{"compound": "As3BN4", "space_group": "P-43m", "method": "LAK", "volume per atom [Å³ per atom]": 12.3}
{"compound": "CuCrTe4", "space_group": "#10", "method": "GGA-PBEsol", "volume per atom [Å³ per atom]": 24.6}